First-principles data

With ωB97M-V//ωB97X-D3(BJ), we obtain for gaseous BiI (name: bismuth monoiodide) a bismuth 6p content of the orbital vacated by vertical electron removal of 83 %, an iodine 5p content of the orbital vacated by vertical electron removal of 16 % and an RMS radius of the vertically ionized orbital of 2.0 angstrom. With ωB97M-V//ωB97X-D3(BJ), we obtain for gaseous Bi(vinyl) (name: vinylbismuth) a bismuth 6p content of the orbital vacated by vertical electron removal of 88 %, a carbon 2p content of the orbital vacated by vertical electron removal of 11 % and an RMS radius of the vertically ionized orbital of 1.9 angstrom.